Cu-site S at the symmetric tilt grain boundary with (101) boundary plane and [010] tilt axis in θ-CuAl2, 1 solute atom per 0.92 nm² by DFT (PBEsol) (remark: not checked against measurements; a lower structure of the clean boundary exists; the solute relaxes over 1 Å off that site) → segregation energy from its most stable form, off the lattice sites beside an empty Cu site, in bulk CuAl2 (negative if bound) (most stable site) -0.61 eV